First-principles data

According to r²SCAN, a Zn atom (bonded to 4 O; 3.59 Å from the defect) at an O vacancy holding two H (charge +2; as one H on metal and a hydroxyl; the missing O was bonded to 3 Ga; nearest metals Ga at 1.6 Å, Ga at 2.1 Å, Ga at 2.7 Å, Ga at 2.9 Å and In at 3.4 Å) in a-InGaZnO$_4$ cooled at a rate of 3 × 10¹² K/s (remark: such values missed their lab check; a learned potential made the glass; includes a lasting rearrangement of the glass) has an electric quadrupole interaction constant C_Q(⁶⁷Zn) of 13.6 MHz and a η (EFG) of 0.50.